Simulation summary

With DFT (r2SCAN), we obtain for LiLa₂TaO₆ (P2₁/c, monoclinic) a calculated band gap of 4.5 eV.
Calculations on β-PbO (biaxially strained by +2.4% in the (100) plane) with hybrid DFT (HSE06) yield a calculated band gap of 3.0 eV. In the lab, unstrained PbO (massicot (β), Pbcm) shows a band gap of 2.8 eV (approximate value).
Calculations on Al2SeSCl2 (Pm) with MN12-SX yield a calculated band gap of 4.9 eV.
Calculations on MnAl12 (Im-3) (-0.75% biaxial strain in the (001) plane) with hybrid DFT (HSE06) yield a calculated band gap of 0.0 eV.
Calculations on SrBi₂O₄ (C2/m, monoclinic) (3 GPa) with HSE06+D3(BJ) yield a calculated band gap of 3.5 eV.
Calculations on Lu₂InGa₂N₅ (I4mm, tetragonal) with hybrid DFT (HSE06) yield a calculated band gap of 1.5 eV.
With hybrid DFT (HSE06), we obtain for Pt₂Ge₂TeSe (P2₁, monoclinic) (uniaxial strain ∥ [010]: -1%) a calculated band gap of 0.6 eV.
Calculations on Ga₂In₅As₂Sb₅ (R3m, rhombohedral) with hybrid DFT (HSE06) yield a calculated band gap of 0.0 eV.